Simulation summary

We ran PET-OMAD-S (machine-learned potential) on V3TaRu2 (space group P4/mmm) (remark: without LO-TO splitting) and found that its highest-frequency Γ mode without LO–TO splitting is 296 1/cm.
We ran HSE06 on Cd2HgSeTe2 (space group Imm2) and found that its unit-cell parameter a is 4.553 angstrom, its b is 4.556 angstrom, its c-axis length is 19.22 angstrom, its crystallographic density Dx is 6.327 g cm⁻³, its nearest-neighbor distance averaged over all atoms is 2.762 angstrom and its mean separation ⟨d⟩ between tellurium and its 4 closest neighbors is 2.825 angstrom.
We ran PBEsol on In2Al3P2Sb3 (space group R3m) and found that its wavenumber of the lowest-lying optical phonon at the Brillouin zone centre (negative if imaginary) is 30.40 1/cm.
When MgMnNi4Au2N2 (space group I4/mmm) is calculated with HSE12s (remark: not the ground state), the calculated band-gap energy is 0.00 eV.
We ran PBEsol on Sn2Ge3 (space group Imm2) and found that its volume per atom is 27.5 Å³/atom.
When Ba2Au4ZnGaIn2 (space group C222) (+2% biaxial strain in the (001) plane) is calculated with HSE06, the calculated band-gap energy is 0.00 eV.
We ran PBEsol on Hf3GeSn2 (space group P3m1) (at the lattice parameters of Pb3GeSn2) and found that its calculated band-gap energy is 0.00 eV.
When TiCoIrSn (space group I-4m2) is calculated with r2SCAN (remark: doubtful: the average over energy may be far from the value at the Fermi level itself, and can even change the other way), the DOS near EF (about ±0.2 eV) is 0.423 states/eV per atom and the average electron speed at the Fermi level is 2.022 10⁵ m/s.
When Zr2MoSi6 (space group C222) is calculated with PBEsol, the compression modulus is 162 GPa.
When FeIr2Rh (space group I-4m2) is calculated with HSE06, the compression modulus is 295 GPa.
When GaAl2PAs2 (space group Imm2) is calculated with TM, the formation enthalpy is -0.40 eV per atom.
We ran PBEsol on ordered Cs2S0.5Te0.5 (space group R-3m) and found that its wavenumber of the lowest-lying optical phonon at the Brillouin zone centre (negative if imaginary) is 30.89 1/cm, its direction-averaged optical dielectric constant is 3.676, its n∞ (orientational average) is 1.917 and its optical anisotropy Δn (ne − no) is 0.007.
When NbPd3 (space group P6_3/mmc) is calculated with PBEsol+DMFT, the calculated band-gap energy is 0.00 eV.
When ZrTiSb (space group P4/nmm) is calculated with r2SCAN, the bulk resistivity at room temperature is 26.8 μΩ·cm.
When AlGa3S4F4 (space group P3m1) is calculated with HSE06+D3, the calculated band-gap energy is 4.83 eV.
When CoGa2Se4 (space group I-42m) is calculated with PET-OMat-S (machine-learned potential), the Hill shear modulus is 22.32 GPa, the Young's modulus (Voigt–Reuss–Hill average) is 56.28 GPa, the Γ-point frequency of the computational cell's topmost phonon branch is 265.0 1/cm, the Poisson's ratio (Voigt–Reuss–Hill average) is 0.261, the polycrystalline longitudinal sound velocity is 3.731 km/s and the S-wave velocity of the polycrystalline material is 2.122 km/s.
We ran PET-OMAD-S (machine-learned potential) on ZrSnTe4 (space group I-4) (remark: without LO-TO splitting) and found that its highest-frequency Γ mode without LO–TO splitting is 228 1/cm.
We ran MACE-MPA-0 (machine-learned potential) on BePbGe2P4 (space group I-4) and found that its formation enthalpy is 0.01 eV per atom.
When CaNiCu (space group Imma) is calculated with PET-OMat-S (machine-learned potential), the compression modulus is 80 GPa.
When Ca2Pd3Si (space group R-3m) is calculated with HSE06, the wavenumber of the lowest-lying optical phonon at the Brillouin zone centre (negative if imaginary) is 78.17 1/cm.
When Cu2CdGeS3Te (space group Cm) is calculated with HSE06, the CBM effective mass is 0.15 m_0.
When Ba2Ag5SbSe5S (space group Cm) is calculated with HSE06 (remark: doubtful: it includes the strain energy of another functional's geometry), the formation enthalpy is -0.80 eV per atom.
We ran r2SCAN+SOC on Pb5Ge4Si3 (space group P3m1) and found that its formation enthalpy is 0.31 eV per atom.
When Fe2PtPd (space group P4/mmm) (biaxial ε∥ = +1.6%, (001) plane) is calculated with PBEsol (remark: without LO-TO splitting), the highest-frequency Γ mode without LO–TO splitting is 245 1/cm.